Simulation summary

Calculations on a Siᵢ center in Al1 Ga3 P4 (P-43m) (alloy with ordered site occupancies) with r2SCAN meta-GGA (remark: the guest may have taken a host atom's site) yield a shortest Si–P bond length, q = +4 of 2.25 Å, a shortest Si–P bond length, q = 0 of 2.26 Å and a shortest Si–Ga bond length, q = -2 of 2.32 Å.